KMnCl3 (potassium manganese chloride) [Pnma, orthorhombic] by r2SCAN+U → average K Bader charge 0.88 e, average Mn Bader charge 1.47 e, average Cl Bader charge -0.78 e
ZnIn9Bi2 [P4/mmm, tetragonal] by r2SCAN → cell volume per atom 27 Å³ per atom
Bi2CdF12 [P-1, triclinic] by r2SCAN+rVV10 → Bi-site V_zz 11.6 ×10²¹ V/m², EFG asymmetry parameter η at the Bi site 0.24, abs(C_Q) for Bi 118 MHz, highest Bi NQR frequency 19.6 MHz, Cd-site V_zz 2.88 ×10²¹ V/m², EFG asymmetry parameter η at the Cd site 0.45
Ta3Te2Se4 [P-6m2] by r2SCAN+rVV10 → net spin moment with SOC 1.38 μB per formula unit
Y2Ag3 [Fdd2] by r2SCAN → bulk resistivity times mean free path along the axis where the product is largest 22.2 ×10⁻¹⁶ Ω m²
Zr6PdAs2 [P-62m, hexagonal] by r2SCAN → cell volume per atom 20 Å³ per atom
MgZrSb2 [P-3m1] by r2SCAN+rVV10 → closest Mg–Sb contact distance 2.94 angstrom, closest Zr–Sb contact distance 2.94 angstrom
Ca2Zn3Al5 [Ibam, orthorhombic] by r2SCAN → perceptual lightness L* 80, a* 2, b* value -2, colour coordinate C* (CIELAB) 3
Ni9Ga2Te [P4/mmm] by r2SCAN → plasma energy 2.59 eV, Fermi velocity v_F (rms) 2.19 ×10⁵ m/s, ρλ 20.0 ×10⁻¹⁶ Ω m², minimum plasma frequency 1.48 eV, Drude plasma energy (maximum over directions) 3.00 eV, product of bulk resistivity and mean free path (ρ_0λ) along the optimal axis 15.2 ×10⁻¹⁶ Ω m²
CrCo2Ni [P4/mmm, tetragonal] by r2SCAN → reflectance trough wavelength 400 nm, minimum reflectance of the dip 64 %
Mg8RhIr2 [Immm] by r2SCAN → imaginary part of the interband dielectric function at 0.5 eV 64, imaginary part of the interband dielectric function at 0.75 eV 41, imaginary part of the interband dielectric function at 1 eV 30, imaginary part of the interband dielectric function at 1.25 eV 25, imaginary part of the interband dielectric function at 1.5 eV 22, imaginary part of the interband dielectric function at 2 eV 19
Ba2NiBi5 [I4mm, tetragonal] by r2SCAN+rVV10 → cell volume per atom 34 Å³ per atom
Sc8OsAg2 [C2/m] by r2SCAN → bulk resistivity times mean free path along the axis where the product is largest 160 ×10⁻¹⁶ Ω m²
Ta3NbRu [C2/m, monoclinic] by r2SCAN → cell volume per atom 17 Å³ per atom
SrNi2Sb2 [I4/mmm] by r2SCAN → average Sr Bader charge 1.40 e, average Ni Bader charge -0.27 e, average Sb Bader charge -0.43 e
Sr2CaAu2 [P4/mbm] by r2SCAN → bulk modulus B_0 38 GPa